Simulation summary

Compound & Symmetry & Case & Method & Remark & Result \\
\hline
TaZrN2 & P-6m2 & - & DFT (PBE) & - & lattice constant a 3.063 Å; lattice constant c 5.584 Å; density 10.98 g/cm³; mean distance to the nearest neighbour 2.232 Å; shortest distance between two atoms 2.211 Å \\
Ba4SiGe3O12 & P1 & - & r2SCAN meta-GGA & doubtful: it includes the strain energy of another functional's geometry & formation energy -2.70 eV per atom \\
Zn18Te17Cl & R3m & - & DFT (PBEsol) & - & theoretical widest gap near the Fermi level 0.966 eV; theoretical gap between filled and empty levels 0.000 eV \\
fcc indium(001) surface & - & 9.6 Å thick film & DFT (PBE) & - & density of states within about 0.2 eV of the Fermi level 0.469 states/eV per atom \\